Simulation summary

Within PBEsol, Ag2Au2SnSb (P4mm) (remark: without LO-TO splitting) is found to have a highest Γ-point phonon frequency of 145 cm⁻¹. Within PBEsol, GaAl$_{2}$P$_{3}$ (I$\bar{4}$m2, No. 119) (at 1 GPa) (remark: without LO-TO splitting) is found to have a highest Γ-point phonon frequency of 453 cm⁻¹. CaZr2Ni2 (I4/mmm) was studied in HISS (remark: without LO-TO splitting), where its highest Γ-point phonon frequency equals 259 cm⁻¹. Within r²SCAN, Au$_{5}$Ag (Cmmm, No. 65) (+1% uniaxial strain along [010], other dimensions held) (remark: without LO-TO splitting) is found to have a highest Γ-point phonon frequency of 143 cm⁻¹.